Simulation summary

According to r2SCAN0, RbCaAlF6 (space group F-43m) has a computed lowest direct bandgap of 10.86 eV, a mass density of 3.30 g/cm³ and an energy relative to the most stable decomposition products of 33 meV/atom.

At the r²SCAN level, RhPd3Cu4 (space group Im-3m) shows a max. atomic moment of 0.62 μ_B, a saturation magnetic polarisation Js of 0.13 T, an abs((N_↑ − N_↓)/(N_↑ + N_↓)) at EF of 64 % and an energetic preference for ferromagnetism over the lowest-lying alternative ordering of 33 meV per magnetic atom.

According to r²SCAN, NbNiAs2 (space group Pnma) has a formation energy per atom of -0.5 eV/atom.

At the DD-r2SCANH with spin-orbit coupling level, NbS2Br2 (space group C2/m) shows a computed bandgap of 3.0 eV.

According to r2SCAN+U, PbMn(BO3)2 (space group R-3) has a formation energy per atom of -2.1 eV/atom.

At the HSE level, Tl2PbTeBr2 (space group I4/mmm) shows a computed bandgap of 1.8 eV.

At the r²SCAN level, ordered Mg0.5Zn0.5Se0.5S0.5 (space group P3m1) shows a formation energy per atom of -1.2 eV/atom.

According to r2SCAN+U, Ag3V2F14 (space group R-3) (remark: the magnetic order is undecided) has a magnetic moment per atom of 0.1 μB/atom.

At the r2SCAN+rVV10 level, hexagonal perovskite RbNiCl3 shows a mass density of 3.47 g/cm³, an energy relative to the most stable decomposition products of -34 meV/atom and a cohesive energy of the solid of 3.58 eV/atom.

According to r²SCAN, Ag2SnSbSe4 (space group R-3m) has a formation energy per atom of -0.3 eV/atom.

According to r²SCAN, Sr2Fe3O8 (space group P-1) has a max. atomic moment of 2.87 μ_B and a saturation magnetic polarisation Js of 0.00 T.

According to r²SCAN, YPtGe (space group P63/mmc) has a mass density of 9.87 g/cm³, an energy relative to the most stable decomposition products of 73 meV/atom, a cohesive energy of the solid of 5.72 eV/atom and a DOS at EF of 0.62 per eV per atom.